DFT results

Compound & System & Functional & Remark & Calculated band gap (counting any defect levels) [eV] \\
\hline
sphalerite-structure AlN:(Ga,Gd) with 12.5 at.% Ga and 12.5 at.% Gd relative to all cations & stress-free, one quasi-random Al36Ga6Gd6N48 cell & HSE06 on r2SCAN+rVV10 geometries & this method missed its lab check; 4f levels left out & 4.09 \\